Calculated properties

r2SCAN+rVV10 run on NO adsorbed on a bare CoSi2(111) slab with a Si-Co-Si surface trilayer, molecular adsorption, coverage 0.91 nm⁻² finished: total Bader charge summed over the adsorbate atoms, net of nuclear charge = -2.06 e, adsorption-induced work function change = 0.00 eV, absolute Hirshfeld spin moment of the adsorbate = 0.00 μ_B
r2SCAN run on low-density amorphous structure of InGaZnO4 at 5.24 grams per cubic centimetre, O atom (bonded to 2 In and 1 Zn; 3.19 Å from the defect) at interstitial H (charge -1; as H on metal; nearest metals Ga at 1.5 Å, Zn at 2.7 Å, Ga at 2.8 Å, Ga at 3.0 Å and In at 3.0 Å) (remark: not checked against measurements; a learned potential made the glass; usually not the lowest form at this charge; without the cell's charged background, about 0.2 eV higher per unit of positive charge; with the core hole its sign may differ) finished: initial-state O 1s core-level shift (CLS) from the mean O binding energy in the defect-free film = -0.63 eV, initial-state contribution to the O 1s binding energy shift, referenced to the same atom with no defect present = -0.16 eV
HSE06 run on 3C-CSi, fluorine substituting for carbon (FC), 3C polytype, charge +2, spin 1/2, about C3v symmetry, nucleus: Si with 3 C at 1.81 to 1.82 Å, with the most spin, mean of 3 alike (remark: probably depends on the cell's size; the isotropic part lacks core polarization) finished: isotropic part of the ²⁹Si hyperfine tensor = -26.1 MHz, ²⁹Si anisotropic hyperfine parameter b (with A∥ = a + 2b) = -13.9 MHz
BEEF-vdW on rev-vdW-DF2 geometries run on clean (100) facet of TiN, ordered monolayer of the thiol C12H26S (R-SH → RS* + ½ H2, R = dodecyl), packing density 3.74 molecules/nm², 1 per supercell (remark: this kind of calculation missed its lab check; such changes were mostly too negative) finished: change in work function after coating (Δφ) = 1.00 eV
HSE06 on r2SCAN+rVV10 geometries run on polar orthorhombic (Pca21) ZrO2, (101) film at -2% biaxial strain (remark: not checked against measurements) finished: theoretical band-gap energy = 5.51 eV
ωB97M(2)//PBE0-D3(BJ) run on gas-phase reaction BHI2 → BI + HI (remark: not checked against measurements) finished: reaction enthalpy at 298 K = 344.0 kJ mol⁻¹
r2SCAN+rVV10//rev-vdW-DF2 run on COH* → OH* + C* on Cu(111) (remark: not checked against measurements) finished: ΔE of reaction with adsorbates at infinite separation = 0.68 eV
HSE06 run on polar orthorhombic (Pca21) HfO2 with Eu on 12.5% of the cation sites and compensating vacancies on 3.12% of the O sites, stress-free, one quasi-random Hf28Eu4O62 cell (remark: not checked against measurements; 4f levels left out) finished: theoretical band-gap energy (counting any defect levels) = 5.39 eV
BEEF-vdW on rescaled rev-vdW-DF2 geometries run on Ru in place of one W atom in the top plane of the W(110) surface (remark: the same calculation in rev-vdW-DF2 missed its lab check on pure metals) finished: substitution energy of Ru for W relative to bulk Ru and bulk W = -0.21 eV, seg. energy (ref. like site at depth 4.4 Å, negative favors this site) = -0.98 eV
RPBE//rev-vdW-DF2 run on CH3OH adsorbed on Pt(111) (remark: the same calculation in rev-vdW-DF2 missed its lab check) finished: adsorption energy E_ads (negative = bound) = 0.06 eV, E_form (ref. CH4(g), H2O(g), H2(g)) = 1.34 eV
r2SCAN run on amorphous 1:4:1 indium-gallium-zinc oxide, O atom (neighbours Ga at 1.93 Å (which has 5 O), Ga at 1.96 Å (3 O), In at 2.19 Å (5 O); 2.74 Å from the defect) at an O vacancy holding two H (charge +1; as H2; the missing O was bonded to 3 Ga; nearest metals Ga at 1.9 Å, Ga at 2.4 Å, Ga at 2.8 Å, Ga at 3.0 Å and Ga at 3.2 Å) (remark: not checked against measurements; a learned potential made the glass; this form is never the stable one in HSE06) finished: isotropic hyperfine interaction constant of the ¹⁷O nucleus = -68.9 MHz, principal ¹⁷O hyperfine coupling constant of smallest magnitude = -59.1 MHz, intermediate-magnitude principal component of the oxygen-17 hyperfine interaction = -59.4 MHz, principal value of A(¹⁷O) with the largest magnitude = -88.3 MHz
PBEsol ΔSCF on r2SCAN+rVV10 geometries run on uncovered, distorted (100) face of TaN in its cubic phase, B atom (in B2H6; bonded to 3 H, and to N and Ta of the surface) of reacted B2H6 (rearranged), adsorbate coverage of 0.65 per nm² (remark: not checked against measurements; the thin slab distorts; the surface is metastable, as it has a lower form; the slab is probably too thin, so it may be 0.4 eV off; other products may be lower) finished: ΔBE(B 1s) vs. B bonded to 4 H and B in B2H6(g) after adding Φ of the adsorbate-free surface = -2.72 eV
transition-state theory with Eckart tunneling on r2SCAN-D4//ωB97X-D3(BJ) run on MoO2I2 + CO → MoOI2 + CO2 (O transfer, gas phase) (remark: the same calculation in ωB97M-V missed its lab check on rates; needs a change of spin, so may be far slower) finished: base-10 logarithm of the bimolecular rate constant in cm³ molecule⁻¹ s⁻¹ for the singlet path at 100 °C in the high-pressure limit = -26.6, base-10 logarithm of the bimolecular rate constant in cm³ molecule⁻¹ s⁻¹ for the singlet path at 200 °C in the high-pressure limit = -23.9, base-10 logarithm of the bimolecular rate constant in cm³ molecule⁻¹ s⁻¹ for the singlet path at 300 °C in the high-pressure limit = -22.1, base-10 logarithm of the bimolecular rate constant in cm³ molecule⁻¹ s⁻¹ for the singlet path at 400 °C in the high-pressure limit = -20.8
RPBE//rev-vdW-DF2 run on reaction Rh(EtCp)(chd)* + O* → Rh(chd)* + cyclo[C(CH2CH3)(O)CHCHCHCH]* on Rh(111), chd: 1,3-cyclohexadiene (remark: the path may rise further; a lower path, on which other bonds change too, may exist; only an estimate, as no saddle converged) finished: activation energy relative to the separately adsorbed reactants = 0.96 eV
PBEsol run on orthorhombic HfO2 (Pca21, No. 29) with 12.5% of its cations replaced by Al, one (001) cation plane being filled before the adjacent one is started, and 3.12% of its O sites left vacant to balance the charge, relaxed lattice, Hf28Al4O62 simulation cell (remark: not checked against measurements) finished: unit-cell dimension a = 5.213 Å, lattice constant b = 4.992 Å, unit-cell edge c = 5.015 Å
a collision-limit estimate on CCSD(T)//PBE0-D3(BJ) run on gas-phase reaction In(iPr)3 → In(iPr)2 + iPr (remark: not checked against measurements) finished: common logarithm of an upper bound on the high-pressure-limit rate constant in s⁻¹ at 200 °C = -5.0, common logarithm of an upper bound on the high-pressure-limit rate constant in s⁻¹ at 300 °C = -0.7, common logarithm of an upper bound on the high-pressure-limit rate constant in s⁻¹ at 400 °C = 2.3
PBEsol run on a-Ru35Si65, melt-quench model (remark: a learned potential made the glass) finished: shortest Ru–Ru distance = 2.74 Å, shortest d(Ru–Si) = 2.22 Å, shortest Si–Si distance = 2.25 Å
HSE06 ΔSCF on r2SCAN geometries run on amorphous 10:1:1 indium-gallium-zinc oxide, random atom, defectless (remark: not checked against measurements; a learned potential made the glass) finished: site-to-site variation (1σ) in the Zn 2p core-level shift across 8 sites = 0.22 eV, Zn 2p core-level shift (CLS) averaged over the 5 sites with 4 O as bonded neighbours and referenced to the mean Zn binding energy in the defect-free film = 0.05 eV, Zn 2p core-level shift (CLS) averaged over the 3 sites with 5 O as bonded neighbours and referenced to the mean Zn binding energy in the defect-free film = -0.06 eV
optB88-vdW//PBE0-D3(BJ) run on the gas-phase reaction WI3 → WI2 + I (remark: not checked against measurements) finished: reaction enthalpy at 298 K = 305.6 kJ mol⁻¹
r2SCAN+rVV10 run on 3R-stacked bilayer WSe2 (AbA BcB), P_⊥ = 4 GPa, sites bottom → top, anions uppercase (remark: not checked against measurements) finished: d_int (distance between the layers' facing atomic planes) = 2.922 Å, out-of-plane potential difference (top minus bottom, in vacuum) = -94.7 mV, interlayer shear mode frequency in the rigid-layer approximation = 22.0 1/cm, interlayer breathing mode of rigid layers = 39.9 1/cm, energy separation of the two uppermost valence bands at the K point = 113 meV, ΔV (electrostatic potential averaged over atomic sites, top layer − bottom layer) = -91.9 mV
PBEsol + transition-state theory with r2SCAN vibrations run on Al vacancy on the Al/Li-terminated (111) surface of L1_2 Al3Li, surface atoms displaced to the lowest-energy structure found in the as-cut cell (remark: the same calculation in r2SCAN missed its lab check on pure metals' adatoms; its lowest form is Al vacancy plus Li on Al's site plus Al on Li's site; a lower form of the defect may exist; this form of the face wouldn't be stable in equilibrium) finished: lg D_defect (D in cm²/s, 300 °C, ⊥ [10-1]) = -7.3, lg(δD) for surface mass transport, δD in cm³/s, T = 100 °C, across [10-1], stoichiometric crystal = -22.8, lg(δD) for surface mass transport, δD in cm³/s, T = 300 °C, across [10-1], stoichiometric crystal = -18.3, lg(δD) for surface mass transport, δD in cm³/s, T = 400 °C, across [10-1], stoichiometric crystal = -17.1
optB88-vdW//rev-vdW-DF2 run on dissociation of adsorbed SiH3OC(CH3)(CHC(CH3)(O)) into adsorbed SiH2OC(CH3)(CHC(CH3)(O)) and an adsorbed H atom on the (0001) surface of Co (remark: the same calculation in rev-vdW-DF2 missed its lab check; a lower, chelated state may have been missed; the path may rise further; it probably has a faster way to split; only an estimate, as no saddle converged; further bonds break past the saddle) finished: forward activation barrier from the adsorbed reactant = 0.30 eV
PBEsol ΔSCF on r2SCAN+rVV10 geometries run on hydroxylated α-Al2O3(0001) termination with 15.3 μ-OH/nm², Si atom (in C4H13N2Si; bonded to H and 2 N, and to O of the surface) of the adsorbed product of the step O-H* + SiH(NMe2)3 → O-SiH(NMe2)2* + HNMe2, adsorbate coverage of 0.73 per nm² (remark: not checked against measurements; the product may have lower forms) finished: core-level Si 2p3/2 binding-energy shift (relative to Si bonded to H and 3 N in gaseous SiH(NMe2)3) = -0.44 eV
r2SCAN+rVV10 run on H-passivated Si(100)-2×1 surface made up of H–Si–Si–H dimers, gain peak (mostly the antisymmetric deformation of CH3 bonded to N) in the infrared difference spectrum (after less before, reacting groups only, field normal to the surface, 20 cm-1 line width) of the step Si-H* + HfCp(NMe2)3 → Si-Hf(C5H5)(NMe2)2* + HNMe2, 1.2 nm² per periodic cell (remark: not checked against measurements; this method's intensities are noisy on Si and Ge, and weak ones by twofold or more; the product may have lower forms) finished: IR band strength gained per cell, quoted for a single line with the same peak height = 1.7 km/mol